First-principles data

O₂ interstitial in amorphous Ga-Zn oxide with a cation ratio of Ga:Zn = 5:1, charge -2, as a peroxide ion, with O bonded to Ga at 1.90 Å, and O bonded to Ga at 1.89 Å, Ga at 2.25 Å
functional: DFT-r2SCAN
remark: a learned potential made the glass
internuclear separation of the bonded O–O pair: 1.468 angstrom
highest harmonic wavenumber of the defect with the host atoms frozen: 916 cm^-1
average Bader charge of those O atoms: -0.71 e

interstitial O in loosely packed, low-density amorphous InGaZnO₄ (5.53 g/cm³), charge 0, as a peroxide ion, with O bonded to Zn at 2.00 Å, In at 2.16 Å, and O bonded to Zn at 2.06 Å, Zn at 2.11 Å, In at 2.28 Å
functional: DFT-r2SCAN
remark: a learned potential made the glass
internuclear separation of the bonded O–O pair: 1.486 angstrom
highest harmonic wavenumber of the defect with the host atoms frozen: 881 cm^-1
average Bader charge of those O atoms: -0.70 e